Simulation summary

## Sr2CoO2I2, two-dimensional (2D) nanosheet
DFT-PBEsol results
net magnetic moment: 0.34 μB per atom

## Ti2MnOs [Fm-3m]
revPBE results
net magnetic moment: 0.12 μB per atom

## ZnCu2SnO5 [P3m1]
rev-vdW-DF2 results
net magnetic moment: 0.07 μB per atom

## nickel oxide (NiO) [Cmce], on the lattice of SnO
rVV10 results
net magnetic moment: 1.00 μB per atom